Calculated properties

Compound & Symmetry & Functional & ρ [g/cm^3] & E_hull (compound itself excluded from the hull) [meV atom⁻¹] & Electronic density of states at the Fermi level N(E_F) [per eV per atom] \\
\hline
hexagonal DyZnSn & P6₃/mmc & r2SCAN+rVV10 & 8.52 & -63 & 0.15 \\